Simulation summary

When GaHgSbSe (space group R3m) (at the lattice parameters of HgGaSbTe) is calculated with SevenNet-l3i5 (machine-learned potential), the elastic stiffness constant C$_{44}$ is 12.75 GPa, the Poisson's ratio (Hill) is 0.247, the polycrystalline P-wave velocity is 2.792 km s⁻¹, the shear sound speed (polycrystalline) is 1.618 km s⁻¹ and the Debye temperature (elastic) is 166.3 K.
When CdS (space group I-4m2) (on the lattice of MnS) is calculated with v2-sregTM, the CBM effective mass is 0.16 m_e. Experiment gives unstrained CdS (wurtzite, zincblende) an electron mass of 0.21 m_e (300 K).
We ran DFT (PBEsol) on Al$_{5}$Ga$_{3}$N$_{6}$Sb$_{2}$ (space group Cm) and found that its volume per atom is 14.2 Å3/atom.
When PbRb$_{2}$Te$_{2}$ (space group Ibam) (+1.5% biaxial strain parallel to (001), zero out-of-plane strain) is calculated with DFT (PBEsol), the orientationally averaged effective hole mass (harmonic average) is 1.659 m_e, the ΔE vs. the undeformed cell is 2.034 meV per atom and the average in-plane stress (σ$_{xx}$ + σ$_{yy}$)/2 (tensile > 0) is 0.476 GPa.